Computed values

Task: estimate the DFT (PBEsol) result for a (0 0 1) slab of chi-Fe5C2 (slab thickness = 4.9 Å).
Answer: workfunction 4.5 eV

Task: estimate the HISS+SOC result for a (1 0 0) slab of CuAgCs2Br6 (No. 139) (slab thickness = 14.8 Å).
Answer: electron affinity (EA) 5.9 eV